Computed values

| Crystal | Space group | System | Theory | Remark | Result |
|---|---|---|---|---|---|
| IrTaZn | Imm2, no. 44 | fixed TaIrAu cell | PBEsol | - | D(E) averaged from about 0.2 eV below to about 0.2 eV above EF 0.709 states/eV per atom; mean magnitude of the group velocity on the Fermi surface 3.800 10⁵ m/s; Drude plasma energy ħω_p averaged over directions 4.506 eV; direction-averaged resistivity scaling figure of merit (ρ0λ) 10.62 10⁻¹⁶ Ω m² |
| Ge3C | P-3m1 | on the lattice of Si3C | HSE12s | - | D(E) averaged from about 0.2 eV below to about 0.2 eV above EF 0.134 states/eV per atom |
| Ba2LaS3 | P-3m1, no. 164 | - | r2SCAN | - | D(E) averaged from about 0.2 eV below to about 0.2 eV above EF 0.333 states/eV per atom |
| Nb5Zr | Cmmm, no. 65 | - | LDA | - | D(E) averaged from about 0.2 eV below to about 0.2 eV above EF 1.532 states/eV per atom |
| cupric oxide | P4_2/mmc, no. 131 | uniaxial [001] strain of +2.4% | HSE06 | - | D(E) averaged from about 0.2 eV below to about 0.2 eV above EF 0.388 states/eV per atom; mean magnitude of the group velocity on the Fermi surface 3.870 10⁵ m/s |
| Pd5Ag3 | Cmmm | +1.6% uniaxial strain along [010] | WC | - | D(E) averaged from about 0.2 eV below to about 0.2 eV above EF 0.831 states/eV per atom |
| AgCd5Pd2 | Cmmm, no. 65 | - | LDA | - | D(E) averaged from about 0.2 eV below to about 0.2 eV above EF 0.292 states/eV per atom |
| AlSnTa6 | Pm-3, no. 200 | fixed Ta6AlGe cell | PBEsol | - | D(E) averaged from about 0.2 eV below to about 0.2 eV above EF 1.263 states/eV per atom |
| Ga2GeZr | I4/mmm, no. 139 | - | r2SCAN+rVV10 | - | D(E) averaged from about 0.2 eV below to about 0.2 eV above EF 0.506 states/eV per atom; mean magnitude of the group velocity on the Fermi surface 5.362 10⁵ m/s |
| GaRh2Ta | I4/mmm, no. 139 | - | PBEsol | - | D(E) averaged from about 0.2 eV below to about 0.2 eV above EF 0.380 states/eV per atom; mean magnitude of the group velocity on the Fermi surface 3.425 10⁵ m/s; Hill shear modulus 80.75 GPa; VRH-averaged elastic modulus E 218.3 GPa; second-order elastic constant C11 297.2 GPa; second-order elastic constant C12 228.8 GPa |
| ZrTiSe4 | P2/m | -2% uniaxial strain along [010] | LDA | - | D(E) averaged from about 0.2 eV below to about 0.2 eV above EF 0.237 states/eV per atom |
| In2Te | C2/m | -4.5% biaxial strain in the (001) plane, other dimensions held | LDA | - | D(E) averaged from about 0.2 eV below to about 0.2 eV above EF 0.346 states/eV per atom |
| CdZn6Zr2 | P6/mmm, no. 191 | - | HSE06 | - | D(E) averaged from about 0.2 eV below to about 0.2 eV above EF 0.380 states/eV per atom |
| MgRuSc | P-62m, no. 189 | - | optB86b-vdW | doubtful | D(E) averaged from about 0.2 eV below to about 0.2 eV above EF 0.530 states/eV per atom |
| CCu2Ti2 | R-3m, no. 166 | fixed Ti2Au2C cell | PBEsol | - | D(E) averaged from about 0.2 eV below to about 0.2 eV above EF 0.560 states/eV per atom; Drude plasma energy ħω_p averaged over directions 2.290 eV; ab-plane unscreened plasma frequency 2.118 eV; ħω_p,c 2.600 eV; direction-averaged resistivity scaling figure of merit (ρ0λ) 23.70 10⁻¹⁶ Ω m²; product of resistivity and electron mean free path in the ab plane 26.06 10⁻¹⁶ Ω m² |
| NbNi5 | P-62m | - | OFR2 | - | D(E) averaged from about 0.2 eV below to about 0.2 eV above EF 0.844 states/eV per atom |